Simulation summary

compound & system & theory & remark & result \\
\hline
amorphous Ga-Zn-O with Ga:Zn = 1:5 & Zn atom (bonded to 4 O at 1.95 to 2.05 Å), sample 6, generated by quenching, no defect introduced & HSE06 on r2SCAN geometries & such values missed their lab check; a learned potential made the glass & ⁶⁷Zn quadrupole coupling C_Q (eQV_zz/h) -19.2 MHz \\
amorphous In-Zn oxide (In:Zn = 2:1) & Zn atom (bonded to 4 O; 3.59 Å from the defect) at an O vacancy (charge 0; the missing O was bonded to 3 In and 1 Zn; nearest metals In at 1.2 Å, In at 2.2 Å, In at 2.4 Å, Zn at 2.6 Å and In at 3.6 Å) & DFT (r2SCAN) & such values missed their lab check; a learned potential made the glass; it may ionize in a larger cell & ⁶⁷Zn quadrupole coupling C_Q (eQV_zz/h) 22.2 MHz; electric field gradient asymmetry parameter 0.82 \\
amorphous In-Zn-O with In:Zn = 1:3 & Zn atom (bonded to 5 O; 3.41 Å from the defect) at an O vacancy holding one H (charge -1; as H on metal; the missing O was bonded to 2 In and 2 Zn; nearest metals Zn at 1.9 Å, In at 1.9 Å, Zn at 2.1 Å, In at 2.4 Å and Zn at 2.7 Å) & LAK on r2SCAN geometries & such values missed their lab check; a learned potential made the glass; it may ionize in a larger cell; metals trap two of the electrons, and in HSE06 such forms are almost never as stable as charge +1 & ⁶⁷Zn quadrupole coupling C_Q (eQV_zz/h) 26.0 MHz \\
a-InGaZnO (In:Ga:Zn = 2:1:3) & Zn atom (bonded to 4 O at 1.90 to 2.10 Å), sample 3, generated by quenching, no defect introduced & HSE06 on r2SCAN geometries & such values missed their lab check; a learned potential made the glass & ⁶⁷Zn quadrupole coupling C_Q (eQV_zz/h) 30.9 MHz \\
amorphous Ga-Zn-O with Ga:Zn = 5:1 & Zn atom (bonded to 5 O; 3.65 Å from the defect) at an O vacancy with one H 2.1 Å away (charge -1; as H on metal; the missing O was bonded to 3 Ga; the metals nearest to the vacant site are Ga at 1.5 Å, Ga at 1.7 Å, Ga at 2.5 Å, Ga at 3.5 Å and Zn at 3.5 Å) & HSE06 on r2SCAN geometries & such values missed their lab check; a learned potential made the glass; metals trap two of the electrons; the sign means little, as η is near 1 & ⁶⁷Zn quadrupole coupling C_Q (eQV_zz/h) -21.8 MHz \\
a-InGaZnO (In:Ga:Zn = 1:4:1) & Zn atom (bonded to 4 O; 3.28 Å from the defect) at interstitial H (charge -1; as H on metal; nearest metals In at 1.8 Å, Ga at 2.2 Å, Ga at 2.5 Å, Ga at 2.7 Å and In at 2.8 Å) & LAK on r2SCAN geometries & such values missed their lab check; a learned potential made the glass; usually not the lowest form at this charge; includes a lasting rearrangement of the glass & ⁶⁷Zn quadrupole coupling C_Q (eQV_zz/h) -18.5 MHz \\
amorphous In-Zn-O with In:Zn = 1:5 & Zn atom (bonded to 4 O; 3.32 Å from the defect) at an O vacancy (charge +2; the missing O was bonded to 4 Zn; nearest metals Zn at 2.2 Å, Zn at 2.2 Å, Zn at 2.3 Å, Zn at 2.6 Å and In at 2.9 Å) & DFT (r2SCAN) & such values missed their lab check; a learned potential made the glass & ⁶⁷Zn quadrupole coupling C_Q (eQV_zz/h) 27.8 MHz; electric field gradient asymmetry parameter 0.77 \\
amorphous Ga-Zn oxide (Ga:Zn = 1:2) & Zn atom (bonded to 4 O at 1.90 to 2.09 Å), defect-free, quenched sample 3 & HSE06 on r2SCAN geometries & such values missed their lab check; a learned potential made the glass & ⁶⁷Zn quadrupole coupling C_Q (eQV_zz/h) 19.1 MHz \\
a-InGaZnO (In:Ga:Zn = 1:3:6) & Zn atom (bonded to 4 O; 2.31 Å from the defect) at interstitial H (charge +1; as a hydroxyl; nearest metals Zn at 2.3 Å, Zn at 2.4 Å, Zn at 2.8 Å, Zn at 2.9 Å and In at 2.9 Å) & DFT (r2SCAN) & such values missed their lab check; a learned potential made the glass; the sign means little, as η is near 1 & ⁶⁷Zn quadrupole coupling C_Q (eQV_zz/h) -15.1 MHz; electric field gradient asymmetry parameter 0.98 \\
a-InGaZnO (In:Ga:Zn = 5:1:6) & Zn atom (bonded to 5 O at 1.96 to 2.26 Å), sample 5, generated by quenching, no defect introduced & HSE06 on r2SCAN geometries & such values missed their lab check; a learned potential made the glass & ⁶⁷Zn quadrupole coupling C_Q (eQV_zz/h) -23.2 MHz \\
amorphous In-Zn-O with In:Zn = 1:2 & Zn atom (bonded to 4 O; to 3 O without the defect; 4.00 Å from the defect) at an O vacancy (charge +2; the missing O was bonded to 2 In and 2 Zn; nearest metals In at 2.4 Å, Zn at 2.5 Å, Zn at 2.7 Å, In at 2.8 Å and Zn at 2.9 Å) & HSE06 on r2SCAN geometries & such values missed their lab check; a learned potential made the glass; includes a lasting rearrangement of the glass; the sign means little, as η is near 1 & ⁶⁷Zn quadrupole coupling C_Q (eQV_zz/h) 25.7 MHz \\
amorphous InGaZnO4 & Zn atom (bonded to 5 O; 3.20 Å from the defect) at an O vacancy holding one H (charge -1; as H on metal; the missing O was bonded to 2 In and 1 Zn; nearest metals In at 1.8 Å, In at 1.9 Å, Zn at 2.2 Å, Ga at 2.8 Å and Ga at 3.0 Å) & HSE06 on r2SCAN geometries & such values missed their lab check; a learned potential made the glass; the structure isn't a minimum in HSE06; it may ionize in a larger cell; metals trap two of the electrons, and in HSE06 such forms are almost never as stable as charge +1 & ⁶⁷Zn quadrupole coupling C_Q (eQV_zz/h) 24.9 MHz \\